First-principles data

- Al2O3 on As-terminated GaAs(001), As atom (bonded to 1 H at 1.51 Å, 1 As at 2.45 Å and 2 Ga at 2.52 to 2.55 Å; 1.6 Å into the GaAs from the interface) in a stack: HSE06 (remark: one small model of the interface) ground-state As partial charge from intrinsic atomic orbitals 0.18 e
- Al2O3 on As-terminated In0.5Ga0.5As(001), As atom (bonded to 2 Al at 2.47 to 2.51 Å, 1 In at 2.66 Å and 1 Ga at 2.70 Å; 0.6 Å into the In0.5Ga0.5As from the interface) in a stack: HSE06 (remark: one small model of the interface; the alloy is an ordered stand-in) ground-state As partial charge from intrinsic atomic orbitals -0.33 e